gaseous Fe(dmamp)2 (dmamp: 1-dimethylamino-2-methyl-2-propoxo) was studied in ωB97M(2)//PBE0-D3(BJ) (remark: a ground state's spin is unsure), where its E(S=1) − E(S=2) equals -18.3 kJ/mol and its energy of the broken-symmetry singlet relative to the quintet equals 24.1 kJ/mol.

Within DFT-r2SCAN, an O atom (bonded to 3 In at 2.07 to 2.13 Å) in amorphous 3:1:1 indium-gallium-zinc oxide (defect-free, quenched sample 1) (remark: such values missed their lab check; a learned potential made the glass) is found to have a ¹⁷O C_Q of -3.64 MHz and an EFG tensor asymmetry of 0.83.

the gas-phase dissociative ionization e⁻ + Mg(iPr)Cl → MgCl⁺ + iPr + 2 e⁻ was studied in PBE0-D3(BJ)//ωB97X-D3(BJ) (remark: not checked against measurements), where its thermodynamic threshold energy at 0 K equals 9.81 eV.

Within DFT-r2SCAN, an O vacancy near the interface of amorphous HfO2 on amorphous Al2O3 (5.1 Å into the amorphous Al2O3 from interface 2, at a site bonded to 3 Al) (remark: one site in one model; shallow levels aren't counted; a lower structure may be missing) is found to have an energetically favored charge state with the Fermi level at the top of the valence band of amorphous HfO2 of 2 e and a thermodynamically stable charge state for E_F at the a-HfO2 CBM of 0.00 e.

initially bare Ir(111), after adsorbing 3.9 I per nm² (0.76 nm² cell) was studied in r²SCAN+rVV10, where its total number of ruptured back bonds in the cell equals 0.0.

Cl-atom loss on electron ionization of gaseous WOCl4(OH2) (products: WOCl3(OH2)⁺ + Cl + 2 e⁻) was studied in B2GP-PLYP-D3(BJ)//ωB97X-D3(BJ) (remark: not checked against measurements), where its thermodynamic threshold energy at 0 K equals 10.52 eV.

Within optB88-vdW//rev-vdW-DF2, the reaction CH3N* → CH3* + N* on Hf/N-terminated HfN(100) (remark: the same calculation in rev-vdW-DF2 missed its lab check; the program warned about an electronic state) is found to have a reaction barrier measured from the adsorbed reactant of 2.04 eV.

Within DD-PBE0 on r²SCAN geometries, an interstitial Sb impurity in carbon-doped silicon oxide (SiCOH) with 2 CH3 per 3 Si (charge 0, mean over cells) (remark: not checked against measurements; the glass is a bond-switching model) is found to have a migration barrier over 10 Å from the lowest-energy site of 2.17 eV.